We ran DFT-PBEsol on interstitial O at the coincidence interface of RuAl(110) with N-terminated TiN(111) (one solute atom per 1.64 nm², matched at 13:21 surface cells, rotated by 11.3°, TiN strained by 1.7% and -1.2%) (remark: not checked against measurements; an idealized interface, with no sites tried inside the TiN) and found that its lowest segregation energy relative to an interstitial site in bulk RuAl (negative = favored) is -0.55 eV.

We ran rev-vdW-DF2//r2SCAN+rVV10 on the reaction Si-H* + RuCp2 → Si-Ru(C5H5)* + CpH (RuCp2 = bis(cyclopentadienyl)ruthenium) on SiC (4H polytype, (0001) surface, one H bound to each top Si) (0.98 nm² cell) (remark: not checked against measurements; on the hexagonally stacked one of this polytype's two terraces; the gaseous product is hardly bound there) and found that its reaction energy before product desorption, relative to the separated reactants is 2.19 eV.

When the gas-phase ligand exchange InCl3 + BH3 → InHCl2 + BH2Cl is calculated with ωB97X-D3(BJ), the first reactant's reacting In–Cl bond length is 2.28 angstrom, the Mayer bond order of the first reactant's reacting indium–chlorine bond is 1.06, the Hirshfeld partial charge on the In atom of the first reactant is 0.67 e, the r(B-H) for the reacting bond of reactant 2 is 1.20 angstrom, the MBO of the reacting B–H bond in reactant 2 is 0.98 and the Hirshfeld charge of the boron atom in the second reactant is 0.18 e.

When diffusion of the Co vacancy along the coincidence interface of B20 CoSi(001) with TiN(001) (matched at 4:9 surface cells, rotated by 0°, TiN strained by -2.4% and -2.4%) is calculated with DFT-PBEsol (remark: the same calculation in r2SCAN missed its lab check; an idealized interface; not relaxed in its magnetic state; the saddle's electronic state is unsure; the interface was relaxed in a higher electronic state), the lowest-direction migration energy relative to bulk is -1.42 eV and the migration barrier in the easiest direction minus the bulk's, plus the segregation energy is -1.50 eV.

When AlPtZr [#190] (r2SCAN structure) is calculated with DFT-PBEsol, the ballistic conductance per unit area across the (0001) plane is 0.495 ×10¹⁵ S/m², the ballistic conductance per unit area across the (10-10) plane is 0.217 ×10¹⁵ S/m², the ballistic conductance per unit area across the (11-20) plane is 0.222 ×10¹⁵ S/m² and the ballistic conductance per unit area across the (10-11) plane is 0.360 ×10¹⁵ S/m².

When substitutional N on the O site in amorphous In-Zn-O (In:Zn = 1:3) (charge 0, with N bonded to Zn at 1.95 Å, Zn at 1.98 Å, In at 2.17 Å, In at 2.39 Å) is calculated with DFT-r2SCAN (remark: a learned potential made the glass), the net charge on that N (Bader partitioning) is -1.23 e.

When the elementary step *(CH3)3CN → *CH3C(CH2)(CH3)N + *H on tetragonal-phase MoSi2(110) with mixed Mo/Si termination is calculated with optB88-vdW//rev-vdW-DF2 (remark: the same calculation in rev-vdW-DF2 missed its lab check), the forward activation barrier from the adsorbed reactant is 1.21 eV.

We ran PW6B95-D3(BJ)//ωB97X-D3(BJ) on the gas-phase reaction SiCl(CH3)3 + Si(NH2)(OSiH3)3 → Si(CH3)3(NH2) + SiCl(OSiH3)3 (second reactant: a molecular model of an amino group on oxide; surface modeled: silicon oxynitride) (remark: not checked against measurements) and found that its enthalpy change from reactants to products at 298 K is 27.7 kJ mol⁻¹.

We ran ωB97M-V//ωB97X-D3(BJ) on gaseous W(NH2)2⁺ (quartet, cation of: diamidotungsten) (remark: the doublet is spin-contaminated, so the true gap may differ much) and found that its relative electronic energy of the doublet state (quartet = 0) is 0.31 eV.

We ran LDA on r2SCAN geometries on slip by [100] on (001) in CoSi2 [Fm-3m] (between atomic planes 1.30 Å apart, under 2% tensile biaxial strain in the plane) (remark: not checked against measurements) and found that its unstable SFE with both in-plane and out-of-plane relaxation is 1821 mJ/m².

We ran optB88-vdW//rev-vdW-DF2 on cyclo-[CH(Si)CHCHCHCH] on Si-terminated Mo3Si(110) (remark: the same calculation in rev-vdW-DF2 missed its lab check) and found that its reaction energy to form it from the gases SiH4, CH4 and H2 is 5.08 eV.

We ran DFT-r2SCAN on O on Si's site in diamond cubic Si [Fd-3m] (in its lowest form at each charge) and found that its lowest principal value of the defect elastic dipole, q = +1, Fermi energy at the valence-band maximum (expansion positive) is -11.2 eV, its intermediate principal component of the defect elastic dipole in charge state +1, Fermi energy at the valence-band maximum, positive for a defect that expands the host is -0.8 eV and its largest eigenvalue of the defect force-dipole tensor at charge +1, with the Fermi level at the valence band edge (positive when the defect expands the lattice) is 3.2 eV.

We ran DFT-PBEsol on the band of the symmetric N-C stretch of CH3 bonded to N (mixed with the rock of CH3 bonded to N; 3 modes per cell) at the reacting site after the step N-H* + Hf(NMe2)4 → N-Hf(NMe2)3* + HNMe2 on β-Si3N4(0001) with 6.0 NH2 and 6.0 NH per nm² (1.5 nm² cell) (remark: not checked against measurements; the product may have lower forms) and found that its IR band intensity per simulation cell (electric field along the surface normal) is 17 km/mol.

When an O vacancy near the interface of HfO2/SiO2 on Si(001) (0.9 Å into the amorphous SiO2 from interface 4, the lower (001) face of Si against SiO2, at a site bonded to 2 Si, Fermi level at the VBM of Si, against O2 molecules) is calculated with DFT-r2SCAN (remark: one site in one model; not checked against measurements), the defect formation energy E_f for q = +1 is 6.50 eV and the defect formation energy E_f for q = 0 is 5.39 eV.

When vapor-phase W(CO)5(NH3) splitting into neutral W(CO)5 and NH3 fragments is calculated with B2GP-PLYP-D3(BJ)//ωB97X-D3(BJ) (remark: not checked against measurements), the ΔE_diss(0 K) is 1.51 eV.

We ran rev-vdW-DF2//r2SCAN+rVV10 on HF/fluorinated α-Al2O3(0001) (15.3 bridging F nm⁻²) (coverage 0.73 per nm², intact) (remark: not checked against measurements) and found that its adsorption energy (negative if bound) is -0.12 eV.

We ran r2SCAN on r2SCAN+rVV10 geometries on a Zn atom (bonded to 2 C, and to 2 Si and Ni of the surface) of intact adsorbed ZnMe2 on bare NiSi(010), in the setting Pnma, whose b is the shortest axis (coverage 0.89 per nm²) (remark: the thin slab distorts; the surface is metastable, as it has a lower form; at best metastable, as a reacted form is lower) and found that its Bader atomic charge q(Zn) in the electronic ground state is 0.61 e, its QTAIM charge of Zn in the presence of the core hole, including the hole's charge is 1.03 e and its increase in the adsorbate's Bader electron population with the core hole (an overestimate of the charge transfer) is 0.66.

When an In atom (with a share of the trapped electrons; neighbours O at 2.11, 2.13 and 2.17 Å; nearest metal Zn at 2.63 Å; 1.23 Å from the defect) at an O vacancy (charge 0; the missing O was bonded to 1 In and 2 Zn; nearest metals In at 1.2 Å, Zn at 2.3 Å, Zn at 2.4 Å, In at 3.0 Å and Zn at 3.1 Å) in a-InGaZnO (In:Ga:Zn = 2:1:3) is calculated with DFT-r2SCAN (remark: a learned potential made the glass; includes a lasting rearrangement of the glass), the Δn_s in the atomic sphere relative to the same atom without the defect is 0.16.

We ran rev-vdW-DF2 on Al(CH3)I2 adspecies on the Al termination of CuAl2(001) (theta phase) (remark: this method missed its lab check on binding energies) and found that its Gibbs adsorption energy within the harmonic approximation at 200 °C and 10 Pa is -0.58 eV, its Gibbs adsorption energy within the harmonic approximation at 300 °C and 10 Pa is -0.31 eV and its Gibbs adsorption energy within the harmonic approximation at 400 °C and 10 Pa is -0.04 eV.

When pyridine adsorbed on fluorinated rutile TiO2(110), with 5.2 terminal F and 5.2 bridging F per nm² (coverage 0.87 per nm², intact) is calculated with rev-vdW-DF2//r2SCAN+rVV10 (remark: not checked against measurements; depends on the slab's thickness; the surface is metastable, as it has a lower form), the adsorption energy (negative if bound) is -0.62 eV.

When a vacancy of Ga next to a vacancy of N in wurtzite GaN [P63mc] (in its lowest form at each charge) is calculated with DD-r2SCAN (remark: not checked against measurements), the relaxation volume in charge state 0 is 7.7 Å³, the biaxial strain coefficient of the formation energy, (001) plane, tensile strain positive, charge state q = 0 is -158 meV/%, the lowest slope of formation energy vs. tensile strain among defect orientations, uniaxial stress along [100], charge 0 is -73 meV/% and the strain derivative of the defect formation energy for uniaxial stress along [100] (tensile strain positive), charge state 0, maximum over defect orientations is -43 meV/%.

When Pt2YSi [#62] (r2SCAN structure, axes c < b < a) is calculated with r2SCAN + SOC, the product of bulk resistivity and electron mean free path for current along a, with constant mean free path is 41.9 ×10⁻¹⁶ Ω m², the (ρ₀λ)_b, constant mean free path is 22.3 ×10⁻¹⁶ Ω m², the product of bulk resistivity and electron mean free path for current along c, with constant mean free path is 23.1 ×10⁻¹⁶ Ω m² and the ρλ product (constant mean free path, from the direction-averaged conductivity) is 26.7 ×10⁻¹⁶ Ω m².

We ran optB88-vdW//rev-vdW-DF2 on Nb3Cl7 [#64] (remark: not checked against measurements) and found that its formation enthalpy is -1.52 eV atom⁻¹.

We ran r2SCAN ΔSCF on HSE06 geometries on an O atom (bonded to 3 Al at 1.80 to 1.87 Å; 2.7 Å from the defect's centre; 4.6 Å into the amorphous Al2O3 from the interface) at an O vacancy (charge +2; 4.4 Å into the amorphous Al2O3 from the interface) in a stack of amorphous SiO2 with an amorphous Al2O3 overlayer (remark: atoms' shifts narrowly missed their lab check; one small model of the interface; includes a wider rearrangement of the stack) and found that its ΔBE(O 1s) vs. the interior mean of defect-free amorphous Al2O3 is 1.79 eV.